compound & symmetry & theory & remark & result \\
\hline
CsPSSe2 & Immm & DFT-LDA & - & directionally averaged hole effective mass (harmonic mean) 0.995 m_0 \\
InAl3Ga2Se5S & Cm & r2SCAN+D3(BJ) & - & directionally averaged hole effective mass (harmonic mean) 0.430 m_0; mixing energy relative to InGa5Se5S and InAl5Se5S in the Cm structure -20.80 meV per atom \\
FrRb2Br3 & P-3m1 & r2SCAN meta-GGA & - & directionally averaged hole effective mass (harmonic mean) 1.722 m_0 \\
monoclinic As2Rh2SeTe & P21, monoclinic & r2SCAN+D3(BJ)+SOC & - & directionally averaged hole effective mass (harmonic mean) 0.306 m_0; mixing energy relative to RhAsTe and RhAsSe in the P213 structure 24.96 meV per atom \\
monoclinic N2S2Sr5 & C2/m, monoclinic & SG4 & - & directionally averaged hole effective mass (harmonic mean) 2.063 m_0 \\
BaAlInPo4 & I222 & BEEF-vdW & - & directionally averaged hole effective mass (harmonic mean) 0.223 m_0 \\
monoclinic PbSSeSn & P21/m, monoclinic & TM & doubtful & directionally averaged hole effective mass (harmonic mean) 0.151 m_0 \\
Pb4CdTeSSe3 & Pm & GAM & - & directionally averaged hole effective mass (harmonic mean) 0.282 m_0 \\
tetragonal Al4GaN2P3 & I-4m2, tetragonal & HSE06 hybrid DFT & doubtful & directionally averaged hole effective mass (harmonic mean) 0.367 m_0 \\
cubic O6Ra2TaTl & Fm-3m, cubic & r2SCAN+D3(BJ) & doubtful & directionally averaged hole effective mass (harmonic mean) 0.745 m_0 \\
trigonal Cl2O6P2Te & P-3, trigonal & HSE06+D3 & doubtful: two programs disagree under rev-vdW-DF2 & directionally averaged hole effective mass (harmonic mean) 2.575 m_0 \\
rhombohedral Cd2S3SeZn2 & R3m, rhombohedral & DFT (PBEsol) & - & directionally averaged hole effective mass (harmonic mean) 0.289 m_0; polycrystalline shear modulus in the Voigt-Reuss-Hill approximation 22.70 GPa; Young's modulus (Voigt–Reuss–Hill average) 61.02 GPa; C11 99.35 GPa; C12 47.62 GPa \\
rhombohedral Li5NaO6 & R32, rhombohedral & HSE06 hybrid DFT & - & directionally averaged hole effective mass (harmonic mean) 1.974 m_0 \\
HfGe2SiO8 & Immm & LAK & - & directionally averaged hole effective mass (harmonic mean) 1.625 m_0 \\
triclinic Sb2SeTe2 & P-1, triclinic & LAK & - & directionally averaged hole effective mass (harmonic mean) 0.096 m_0 \\
monoclinic Ca2O6SiSn & C2/m, monoclinic & WC & - & directionally averaged hole effective mass (harmonic mean) 2.027 m_0 \\